Computed values

1. monoclinic Ag2C2N2OS (space group Pm): LDA (remark: doubtful: it includes the strain energy of another functional's geometry) AgNCO–AgNCS mixing energy (P21/m endmembers as reference) 30.2 meV atom⁻¹